DFT results

(100) GaNiZr4 surface (I422, no. 97), 6.7 Å film by LDA → density of states within about 0.2 eV of the Fermi level 1.054 states/eV per atom